Calculated properties

1. Ge atom on the Ga site of a Ga dangling bond backed by three N, near the interface of SiO₂ on the polar faces of Al₀.₂₅Ga₀.₇₅N, in Al₀.₂₅Ga₀.₇₅N, 0.5 Å from the metal-polar Al₀.₂₅Ga₀.₇₅N(0001)/SiO₂ interface (no. 1): TASK (remark: one site in one model; includes a wider rearrangement of the stack; the same calculation in HSE06 missed its lab check) (+1/0) charge transition level above the VBM of Al₀.₂₅Ga₀.₇₅N 1.62 eV
2. Ge at the coincidence interface of Cu(111) with Ta-terminated trigonal Ta2N(0001), substituting for Cu 1.0 Å from the interface plane, one solute atom per 0.72 nm², matched at 13:9 surface cells, rotated by 13.9°, Ta2N strained by -1.2% and -1.2%: r²SCAN (remark: not checked against measurements; an idealized interface, with no sites tried inside the Ta2N) impurity segregation energy with respect to the substitutional position in bulk Cu (negative = attractive) -0.33 eV
3. the first intermediate in the aqueous cleavage of the Si-N bond of Si(NH2)3-NH2 (a cluster model of silicon nitride) by OH⁻, 4 further explicit waters, etchant at 1 mol/L, associative path; at this point: adduct: ωB97M-V/SMD//B3LYP-D4 WBI of the Si–N bond to the leaving group 0.57, IAO atomic charge at the Si centre 1.69 e, q_IAO(leaving N) -0.98 e, Si–O Wiberg index for the newly created bond 0.49
4. H-covered 4H-SiC(000-1) with one adatom bound to each topmost C, etch step (*Si)3CH + HCl(g) → (*Si)3CCl + H2(g) (HCl replacing H), supercell cross-section 0.98 nm²: HSE06-D3(BJ)//r2SCAN+rVV10 (remark: r2SCAN+rVV10 missed its lab check on barriers; on the hexagonally stacked one of this polytype's two terraces) activation energy E_a with respect to the adsorbed reactant state 3.78 eV, TS energy relative to isolated reactants 3.55 eV, reverse activation energy relative to the adsorbed products 2.92 eV, ΔE_overall (maximum of later-state minus earlier-state energy, incl. desorption) 3.78 eV
5. AlH(CH₃)₂* → AlH(CH₃)* + CH₃* on CH₃-precovered (7.8 nm⁻²) Al/Ir-terminated IrAl(110), cell cross-section 1.02 nm^2: RPBE//rev-vdW-DF2 (remark: an adsorbed state may be short-lived; the saddle has no imaginary mode on a rigid slab; the surface itself rearranges; the layer rearranges into a higher form than its reference, and a lower one may exist; the reactant is unbound in this method, so this means little) E_a from the adsorbed reactant 2.60 eV
6. Ga on 1L 1T-HfS₂ (one adsorbed atom): r2SCAN+rVV10 (remark: may depend on the cell and k-mesh) adatom–S bond length (shortest) at the lowest-barrier diffusion transition state 2.61 Å, Δz from the clean surface's topmost atom, at the saddle point of the hop with the lowest activation energy 1.86 Å, Bader charge at the saddle point for the most favorable hop 0.69 e, abs(m_s) of the adatom from Hirshfeld partitioning, saddle point of the lowest-barrier hop 0.00 Bohr magnetons
7. pristine p(2×2)-reconstructed Si₀.₅Ge₀.₅(100) slab with tilted dimers after H adsorption at 4.9 per nm², removal of one surface atom as SiH(g), 1.23 nm^2 surface supercell: HSE06//r2SCAN+rVV10 (remark: not checked against measurements; an upper bound; one random arrangement of the alloy) ΔE_removal at the most favorable site found, with any ligands drawn from the surface 6.19 eV
8. germanium grain-boundary diffusion along the CSL Σ5 (210)[001] symmetric tilt boundary in face-centred cubic iridium: RPBE (remark: the same calculation in r2SCAN missed its lab check) energy barrier for migration along [001] of the pair formed by Ge on an Ir site and an Ir vacancy 1.39 eV, energy barrier for migration along [1-20] of the pair formed by Ge on an Ir site and an Ir vacancy 1.81 eV, diffusion barrier of the Ge interstitial or interstitialcy along [001] 1.13 eV, diffusion barrier of the Ge interstitial or interstitialcy along [1-20] 1.94 eV
9. Ga-Zn-O in the amorphous phase (Ga:Zn at. ratio 1:1), nearest metal to an H on metal at an O vacancy holding two H (charge +2): r²SCAN (remark: such values missed their lab check; a learned potential made the glass; some sites include a lasting rearrangement of the glass) arithmetic mean of the unsigned ⁷¹Ga quadrupole couplings C_Q (eQV_zz/h) at 7 such gallium sites 16.5 MHz, smallest magnitude of the ⁷¹Ga quadrupole coupling constant C_Q over 7 sites where the metal is Ga 10.2 MHz, maximum absolute ⁷¹Ga quadrupolar coupling constant C_Q among 7 sites where that atom is Ga 26.2 MHz, 1σ scatter in the magnitude of C_Q(⁷¹Ga) over 7 sites occupied by Ga 5.5 MHz
10. Si₂Cl₆* → 2SiCl₃* step on Si-terminated CoSi₂(111) + 16.1 Si/nm², cell cross-section 1.12 nm^2: harmonic transition-state theory on optB88-vdW//rev-vdW-DF2 (remark: the same calculation in rev-vdW-DF2 missed its lab check on clean surfaces' barriers; a lower path, on which other bonds change too, may exist; only an estimate, as no saddle converged; may be too fast, as any rise to the separated fragments isn't counted) log10 of the forward rate constant in s⁻¹ at 200 °C -1.7, log10 of the forward rate constant in s⁻¹ at 300 °C 0.9, log10 of the forward rate constant in s⁻¹ at 400 °C 2.7, log10 of the reaction probability per gas-surface collision at 300 °C -11.0
11. tetragonal InAlP₂ (space group P-4m2), Si substitutional on Al: r2SCAN with HSE06 band edges (remark: a further charge may be stable; this method missed its lab check) highest stable charge q 1 e, lowest stable charge state 0.00 e
12. monoclinic ZrO2 (space group P21/c), N on O's site next to Nb on Zr's site, charge +1, spin 1/2, on the O site with 3 Zr at a mean 2.09 Å, about C1 symmetry, nucleus: Zr with 6 O at 2.03 to 2.27 Å and 1 N at 2.25 Å, 2.25 Å from the atom with the most spin: DD-PBE0 on HSE06 geometries (remark: not checked against measurements; this charge is never the stable one) quadrupole interaction constant eQV_zz/h for zirconium-91 -26.7 MHz
13. amorphous In-Zn oxide (In:Zn = 1:5), O atom (bonded to 1 In and 3 Zn at 1.98 to 2.15 Å), defect-free, quenched sample 3: LAK on r2SCAN geometries (remark: such values missed their lab check; a learned potential made the glass) oxygen-17 quadrupolar coupling C_Q 2.43 MHz
14. O2 adsorbed on fluorinated α-Al2O3(0001), with 5.1 terminal F and 5.1 bridging F per nm², coverage 0.73 per nm², intact: ωB97M-V//r2SCAN+rVV10 (remark: not checked against measurements) binding energy to the surface (negative if bound) -0.17 eV
15. F-43m InAs with [Ca_In] = 1.1×10²¹ cm⁻³ (6.25% of In sites), periodically arranged neutral impurities, cell dimensions from r2SCAN+rVV10 for the undoped crystal, no spin-orbit interaction: LAK on r2SCAN geometries (remark: not checked against measurements) no. of itinerant holes per dopant atom 1
16. In-Zn-O in the amorphous phase (In:Zn at. ratio 1:2), 24 In atoms, pristine, quenched model 7: r²SCAN (remark: not checked against measurements; a learned potential made the glass) site-to-site standard deviation of the initial-state indium 1s core-level shift 0.25 eV, most negative In 1s core-level binding-energy shift from the average (initial-state approximation) -0.43 eV, maximum ΔE_B(In 1s) (initial-state, relative to the atoms' mean) 0.53 eV